| Compound | Space group | System | Theory | Defect formation energy ΔHD,q (q = 0, EF = EV) [eV] |
|---|---|---|---|---|
| Ag2CdGeTe3Se | Cm | Te-on-Se antisite defect (Te_Se), in the growth that favours it most | r2SCAN+rVV10 with HSE06 band edges | -0.06 |